DFT results

| Crystal | Space group | Functional | Atomic volume [Å³/atom] |
|---|---|---|---|
| HfOsAs | #189 | PBEsol | 16.0 |